DFT results

## VW3 in Fm-3m, (110) surface, 4.4 Å film
mBEEF results
remark: doubtful
near-Fermi-level density of states (DOS, window half-width ≈ 0.2 eV): 1.162 states/eV per atom

## K2Sb2SSe3 in P1
PBEsol results
calculated band gap: 1.06 eV

## Nb$_{2}$ZrSnS$_{8}$ in No. 156, Cu on the Sn site, 1 in every 4 substituted
LDA results
remark: doubtful: it includes the strain energy of another functional's geometry
substitution energy: 1.68 eV

## Cu$_{2}$AgRu (11-20) surface in No. 156, 5.3 Å thin film
r2SCAN results
remark: doubtful
electron work function: 4.42 eV

## Zn$_{3}$La$_{4}$Si$_{5}$ in No. 187, Hg on the Zn site (site 2 of 2), 1 in every 9 substituted
MS0 results
near-Fermi-level density of states (DOS, window half-width ≈ 0.4 eV): 0.426 states/eV per atom

## Ti4GeN2 in Cmcm, Pb substituting for Ti (14-fold site), 1 in 24
BEEF-vdW results
remark: doubtful: it includes the strain energy of another functional's geometry
substitution energy: 4.94 eV

## Hg2SeTe in P-4m2, (100) surface, 6.7 Å film
LDA results
VBM depth below vacuum: 5.14 eV

## TiLi$_{2}$Cs$_{2}$O$_{4}$ in No. 2, As on the O site (site 2 of 4), 1 in every 16 substituted
r2SCAN results
lattice constant a: 5.764 Å
b: 5.925 Å
c lattice constant: 10.17 Å
mean nearest-neighbor distance d$_{NN}$ of the dopant site: 2.500 Å
change in average atomic volume: 9.294 %

## VNbTa$_{2}$O$_{10}$ in No. 115
HSE06 results
calculated band gap: 3.57 eV

## Ni$_{2}$PdCo (1 1 0) surface in No. 123, 7.3 Å thin film
r2SCAN results
total magnetic moment per atom: 0.98 μB/atom

## In7AsSb6 in I-4m2, neutral In vacancy (site 2 of 4), 28-atom cell, from the pure elements
SG4 results
remark: doubtful: it includes the strain energy of another functional's geometry
E$_{form}$: 2.52 eV

## Ag$_{2}$GeSTe$_{2}$ in No. 8
r2SCAN results
lattice constant a: 7.402 Å
b: 13.21 Å
c lattice constant: 6.862 Å

## Cu$_{4}$AgHf in No. 216
r2SCAN results
calculated band gap: 0.00 eV

## RbCsH$_{2}$Br$_{4}$ in No. 97
r2SCAN results
Hill-averaged shear modulus G$_{H}$: 5.29 GPa
isotropic Young's modulus in the Voigt–Reuss–Hill (VRH) scheme: 13.79 GPa
C$_{11}$: 19.50 GPa
C$_{12}$: 11.34 GPa
C$_{13}$: 7.71 GPa
C$_{33}$: 14.74 GPa

## ZnNiAs in No. 216, Al on the Zn site, 1 in every 8 substituted
PBEsol results
near-Fermi-level density of states (DOS, window half-width ≈ 0.4 eV): 0.388 states/eV per atom

## ordered AgBr$_{0.5}$Cl$_{1.5}$ in No. 6
rVV10 results
lowest q = 0 optical phonon frequency ν$_{opt}$ (minus sign if imaginary): 31.97 cm⁻¹

## NbTiSb (1 0 0) surface in No. 129, 8.8 Å thin film
r2SCAN results
mean nearest-neighbour distance: 2.791 Å
vertical distance between the film's topmost and bottommost nuclei: 7.261 Å
minimum nearest-neighbour distance: 2.706 Å

## Sc$_{6}$As$_{2}$PSb$_{2}$Bi in No. 12
PET-MAD-S 1.6 (machine-learned potential) results
Hill-averaged shear modulus G$_{H}$: 50.43 GPa
isotropic Young's modulus in the Voigt–Reuss–Hill (VRH) scheme: 124.4 GPa
highest Γ-point phonon frequency of the simulation cell: 283.7 cm⁻¹
E$_{mix}$ (ref. Sc$_{6}$As$_{3}$Sb$_{2}$Bi and Sc$_{6}$P$_{3}$Sb$_{2}$Bi, both C2/m): -0.944 meV per atom
Poisson's ratio from the Hill-averaged bulk and shear moduli: 0.234
polycrystalline longitudinal sound velocity: 5.144 km/s

## Pb$_{5}$SSe$_{2}$Te$_{2}$ in No. 12
PBEsol results
remark: doubtful: it relaxed to a cell whose proportions differ from the given one's by over 8%
B$_{0}$: 51 GPa

## CuCoRhIr (11-20) surface in No. 156, 5.3 Å thin film
PBEsol results
mean nearest-neighbour distance: 2.446 Å
vertical distance between the film's topmost and bottommost nuclei: 3.909 Å
minimum nearest-neighbour distance: 2.392 Å

## Rh$_{4}$TiMg$_{3}$ (11-20) surface in No. 166, 8.7 Å thin film
HSE06 results
calculated band gap: 0.00 eV

## RuPt in P4/nmm, (110) surface, 7.6 Å film
HSEsol results
remark: doubtful: it includes the strain energy of another functional's geometry
γ$_{surf}$: 3.06 J/m^2

## Ga$_{3}$In$_{3}$P$_{2}$Sb$_{2}$As$_{2}$ in No. 5
HSE06 results
remark: doubtful: it includes the strain energy of another functional's geometry
E$_{mix}$ (ref. In$_{3}$Ga$_{3}$P$_{2}$Sb$_{4}$ and In$_{3}$Ga$_{3}$P$_{2}$As$_{4}$, both C222): 7.691 meV per atom

## LaIrAl2 in R3m, (11-20) surface, 10.9 Å film
r2SCAN results
calculated band gap: 0.00 eV

## ordered Ta$_{0.5}$Nb$_{0.5}$Te$_{4}$ in No. 89
PET-OMAD-S (machine-learned potential) results
elastic Debye temperature θ$_{D}$: 198.4 K

## AlGa$_{3}$N$_{2}$P$_{2}$ (11-20) surface in No. 160, 3.5 Å thin film
LDA results
VBM depth below vacuum: 5.94 eV

## AgPdY$_{2}$ in No. 123
PET-MAD-S 1.6 (machine-learned potential) results
ΔH$_{f}$: -0.62 eV/atom

## ordered Mg$_{0.375}$Zn$_{0.625}$O in No. 160, Y on the Mg site (site 3 of 3), 1 in every 9 substituted
PBEsol results
substitution energy: -0.36 eV

## Nb$_{2}$Zr$_{2}$C$_{3}$ (0 0 1) surface in No. 12, 5.3 Å thin film
r2SCAN results
mean nearest-neighbour distance: 2.158 Å
vertical distance between the film's topmost and bottommost nuclei: 3.572 Å
minimum nearest-neighbour distance: 2.065 Å

## Ga$_{4}$Eu (1 0 0) surface in No. 139, 4.3 Å thin film
PBEsol results
near-Fermi-level density of states (DOS, window half-width ≈ 0.2 eV): 1.257 states/eV per atom
spin polarization near E$_{F}$: 44.41 %
largest local magnetic moment (spin contribution): 6.815 μ_B

## W$_{2}$Nb$_{2}$Se$_{5}$Te$_{3}$ in No. 1, Bi on the Te site (site 3 of 3), 1 in every 6 substituted
PET-MAD-S 1.6 (machine-learned potential) results
remark: doubtful: it includes the strain energy of another functional's geometry
substitution energy: 1.03 eV

## Al$_{12}$Co$_{7}$ in No. 2, Zn on the Al site (site 4 of 6), 1 in every 24 substituted
PBEsol results
substitution energy: 0.86 eV